Computed values

| crystal | space group | method | hole mass (harmonic mean over directions) [m_e] | largest spin moment on one atom [μB] |
|---|---|---|---|---|
| NaLiMnBr4 | I-4 | vdW-DF-C09 | 2.402 | 4.457 |